DFT results

Q: What does MACE-MPA-0 (machine-learned potential) give for the (110) surface of SnGe2 (space group Imma) (11.9 Å film, hydrogen-capped)?
A: The surface energy referenced to the bulk and molecular H2 is 0.320 J/m2.

Task: estimate the GGA-PBEsol result for the (001) surface of Ge (germanium) (space group P42/mnm, No. 136) (10.0 Å film, hydrogen-capped).
Answer: surface energy referenced to the bulk and molecular H2 0.159 J/m2

Task: estimate the r²SCAN result for a (110)-oriented ordered Ge0.75Si0.25 surface (space group I-42d, No. 122) (11.9 Å film, hydrogen-capped).
Answer: surface energy referenced to the bulk and molecular H2 0.300 J/m2

Task: estimate the PET-OMAD-S (machine-learned potential) result for a (311)-oriented α-tin surface (space group Fd-3m, No. 227) (5.9 Å film, hydrogen-capped).
Answer: surface energy referenced to the bulk and molecular H2 0.583 J/m2

Q: What does r²SCAN give for the (110) surface of SnGe3 (space group Pmm2) (3.5 Å film, hydrogen-capped)?
A: The surface energy referenced to the bulk and molecular H2 is 0.436 J/m2.

Q: What does DFT-LDA give for the (100) surface of Sn3Ge2Si (space group I-4m2) (6.5 Å film, hydrogen-capped) (remark: doubtful: it includes the strain energy of another functional's geometry)?
A: The surface energy referenced to the bulk and molecular H2 is 0.220 J/m2.

Task: estimate the GGA-PBEsol result for the (311) surface of Si (silicon) (6.6 Å film, hydrogen-capped).
Answer: surface energy referenced to the bulk and molecular H2 0.376 J/m2

Q: What does vdW-DF2 give for a (010)-oriented ordered Sn0.5Ge0.25Si0.25 surface (space group P21/m, No. 11) (8.6 Å film, hydrogen-capped) (remark: doubtful: it includes the strain energy of another functional's geometry)?
A: The surface energy referenced to the bulk and molecular H2 is 0.425 J/m2.

Q: What does GGA-PBEsol give for a (001)-oriented ordered Si0.5Sn0.5 surface (space group I213, No. 199) (3.6 Å film, hydrogen-capped)?
A: The surface energy referenced to the bulk and molecular H2 is 0.193 J/m2.

Task: estimate the r²SCAN+rVV10 result for the (010) surface of GeSi5 (space group P21/m) (5.8 Å film, hydrogen-capped).
Answer: surface energy referenced to the bulk and molecular H2 0.267 J/m2